BiSn6Ni (#12) by DFT (r2SCAN) => ωp 3.49 eV, square root of the mean-square Fermi velocity 5.68 ×10⁵ m/s, resistivity–mean free path product (ρλ) 24.9 ×10⁻¹⁶ Ω m², smallest intraband plasma frequency 3.36 eV, highest plasma frequency ωp in any direction 3.68 eV, resistivity–mean free path product along the best axis 23.1 ×10⁻¹⁶ Ω m²
Ca6Cu2Ga (Immm) by DFT (r2SCAN) => n(Cu 3d) per atom summed over filled states 9.9, band center ε_3d − EF of occupied Cu states -3.03 eV, n(Ga 4s) per atom summed over filled states 1.7, band center ε_4s − EF of occupied Ga states -5.55 eV, n(Ga 4p) per atom summed over filled states 3.6, band center ε_4p − EF of occupied Ga states -1.02 eV
ordered Mg0.5Zn2.5Ni2 (#123) by DFT (r2SCAN) => atomic volume 12.6 Å^3/atom
ZnAu8 (#139) by DFT (r2SCAN) => atomic volume 17.2 Å^3/atom
IrCaSr3 (#15), Ir-193 Moessbauer spectrometry by r²SCAN+rVV10 => average isomer shift relative to Ir metal 2.80 mm/s
LaB3O6 (C2/c) by DFT (r2SCAN) => bulk modulus B0 128 GPa
InCuF5 (#15) by DFT (r2SCAN) => magnetization M 0.00 μB per atom
AlW2B (#194) by DFT (r2SCAN) => ωp 5.10 eV, square root of the mean-square Fermi velocity 5.00 ×10⁵ m/s, resistivity–mean free path product (ρλ) 10.9 ×10⁻¹⁶ Ω m², smallest intraband plasma frequency 3.23 eV, highest plasma frequency ωp in any direction 5.82 eV, resistivity–mean free path product along the best axis 8.73 ×10⁻¹⁶ Ω m²
AgSn2Bi (Cmcm) by r²SCAN+rVV10 => heat of formation 0.13 eV/atom
C8H10Br2N6O2Zn (P-1) by r²SCAN+rVV10 shifted to the HSE06 gap => energy at which direct absorption first reaches 1 per micrometre 4.52 eV, theoretical onset energy in excess of the band gap Eg 0.03 eV, energy at which direct absorption first reaches 10 per micrometre 4.53 eV, direct optical absorption coefficient α at λ = 589 nm 0.00 per μm, maximum theoretical PV efficiency for a 0.5-micrometer-thick absorber (direct absorption only) 0.0 %
La3Se2S (#164) by r²SCAN+rVV10 => bulk modulus B0 80 GPa
LiNa2CsCl4 (#63) by r²SCAN+rVV10 => heat of formation -2.17 eV/atom
Ga6Rh4Sr (#187) by DFT (r2SCAN) => ωp 4.06 eV, square root of the mean-square Fermi velocity 4.68 ×10⁵ m/s, resistivity–mean free path product (ρλ) 15.8 ×10⁻¹⁶ Ω m², smallest intraband plasma frequency 3.18 eV, highest plasma frequency ωp in any direction 5.40 eV, resistivity–mean free path product along the best axis 9.99 ×10⁻¹⁶ Ω m²
C16H16N4OS (#2) by r²SCAN+rVV10 => principal component of the electric field gradient at the oxygen site 17.1 ×10²¹ V/m², quadrupole asymmetry parameter for oxygen 0.72, absolute value of eQV_zz/h at the oxygen nucleus 10.6 MHz, highest zero-field quadrupole resonance frequency of the O nuclei 2.94 MHz, principal component of the electric field gradient at the sulfur site 21.3 ×10²¹ V/m², quadrupole asymmetry parameter for sulfur 0.61
Zn4PtIrGe2 (#187) by DFT (r2SCAN) => ρλ along the worst axis 137 ×10⁻¹⁶ Ω m²
Rb2POF5 (#107) by DFT (r2SCAN) => heat of formation -2.85 eV/atom